Computed values

Crystal; Space group; Functional; Result
CrSeAt; Pmmn; r²SCAN+rVV10 fit to orders; "spin-wave bandwidth (total-energy mapping method) 92 meV; Curie-Weiss temperature from energy mapping 381 K; mean-field Curie temperature from energy mapping 381 K"
B6Se; R-3m; r2SCAN; computed electronic band gap 0.12 eV